Computed values

The (100) surface of orthorhombic MgSiN2 in Pna21 (13.2 Å film) was studied in PBE0@PBE, where its conduction band minimum below the vacuum level equals 1.82 eV.
AgCuNiSn in F4̄3m, no. 216 was studied in GGA-PBEsol, where its lattice constant a equals 6.162 Å, its ρ_calc equals 9.901 g/cm3, its avg. NN distance rNN equals 2.668 Å and its shortest nearest-neighbor distance equals 2.668 Å.
Within GGA-PBEsol, TaNbW2Te8 in Pm is found to have a calculated bandgap energy of 0.00 eV.
hcp elemental sodium was studied in LDA, where its ρλ product along [001] equals 13.86 10⁻¹⁶ Ω m².
Within MACE-MPA-0 (machine-learned potential), the V_W⁰ defect in WTaN₂ in P6̄m2, no. 187 (36-atom supercell, referenced to the pure elements) is found to have an E_form of 0.03 eV.
Within GGA-PBE, C49 hafnium disilicide(001) in Cmcm, no. 63 (5.5 Å slab) is found to have a specific surface energy of 1.63 J m⁻².
NaYBi(100) in I4/mmm, no. 139 (4.8 Å slab) was studied in GGA-PBEsol, where its specific surface energy equals 0.57 J m⁻².
The V_O⁰ defect in rhombohedral bismuth iron oxide in R3c, no. 161 (30-atom supercell, referenced to the pure elements) was studied in WC (remark: doubtful: it includes the strain energy of another functional's geometry), where its E_form equals 3.68 eV.